With DFT-r2SCAN, we obtain for Au1 I4 Rb5 [I4/mmm] (+1.5% biaxial strain in (001), no Poisson relaxation) (remark: without LO-TO splitting) a top optical phonon of 92 cm-1.
With DFT (LDA), we obtain for Nb1 S3 V2 [R32] a volume of 13.4 Å³/atom.
Calculations on Hf1 Ir1 Sn1 [F-43m] with DFT-r2SCAN yield an elastic constant C44 of 44.27 GPa, a Poisson's ratio (Hill average) of 0.361, a longitudinal speed of sound in a polycrystal of 4.198 km/s, a transverse speed of sound in a polycrystal of 1.959 km/s and an elastic Debye temperature of 237.7 K.
With DFT-PBEsol, we obtain for In1 Sn1 Sr1 [P63mc] (constrained to the SrHgSn lattice) a density of states within about 0.2 eV of the Fermi level of 0.788 states/eV per atom.